{"compound": "1T-HfS2", "space_group": "P-3m1", "system": "sheet, 4 layers", "method": "HSE", "electron affinity χ [eV]": 4.98}
{"compound": "AgSe", "space_group": "F-43m", "system": "(110) surface, 8.3 Å film", "method": "GGA-PBE", "DOS near EF (about ±0.2 eV) [states/eV per atom]": 0.897}
{"compound": "ordered Ga0.6Al0.4As0.4Sb0.6", "space_group": "#8", "system": "neutral antimony antisite on the aluminum site (Sb(Al)) (next to 4 Sb), relative to the pure elements, supercell of 30 atoms", "method": "r²SCAN", "E_form [eV]": 2.23}
{"compound": "CoPt2Si6", "space_group": "Immm", "method": "r²SCAN", "DOS near EF (about ±0.4 eV) [states/eV per atom]": 0.156}